A v_O⁰ center (site 4 of 5) in In₂GeSiO₇ [#8] (33-atom simulation cell, with respect to the elemental phases) was studied in PBE (remark: doubtful: it includes the strain energy of another functional's geometry), where its E_f equals 3.2 eV.

A v_Sn⁰ center (site 2 of 2) in SnSi₂ [#156] (Sn-rich environment, 24 atoms per supercell) was studied in PBEsol (remark: doubtful), where its E_f equals 1.6 eV.

A Hf_Zr⁰ center in Hf₂Zr₂CN₃ [#166] (32-atom simulation cell, with respect to the elemental phases) was studied in PET-MAD-S 1.6 (machine-learned potential), where its E_f equals 0.0 eV.

A Ge_Hf⁰ center in HfGeO₄ [#65] (biaxial ε∥ = -0.8%, (010) plane in the ordered lattice's basis, cell size 24 atoms, μi at pure-element values) was studied in PW91 (remark: doubtful: it includes the strain energy of another functional's geometry), where its E_f equals 5.6 eV.

A v_S⁰ center in a sheet of Pt₂STe (36-atom simulation cell, with respect to the elemental phases) was studied in PET-OMAD-S (machine-learned potential), where its E_f equals 2.0 eV.

Within r2SCAN, an Ag_In⁰ center in L12 Ag₃In (Ag-rich environment, 32 atoms per supercell) (remark: doubtful) is found to have an E_f of -0.2 eV.

A neutral Al vacancy in GaAlNAs [R3m] (28-atom cell, from the pure elements) was studied in PBE+D3 (remark: doubtful: it includes the strain energy of another functional's geometry), where its E_f equals 0.6 eV.

Within PBE+D3(BJ), a Te_Se⁰ center (site 3 of 3) in Ga₄TeSe₃ [#156] (32-atom simulation cell, with respect to the elemental phases) is found to have an E_f of 0.5 eV.